formula	symmetry	case	method	remark	substitution energy [eV]
ScAlAs₂	R3̄m	Ge_Al, 1 in 7	PBE	-	0.91
γ-lithium aluminate	-	Ga_Al, 1 in 8	LDA	doubtful: it includes the strain energy of another functional's geometry	3.19
zinc-blende cadmium selenide	F4̄3m	As_Se, 1 in 16	PBE+D3(BJ)	doubtful: it includes the strain energy of another functional's geometry	2.06
rock-salt strontium telluride	Fm3̄m	Ba_Sr, 1 in 16	PET-MAD-S 1.6 (machine-learned potential)	-	-0.09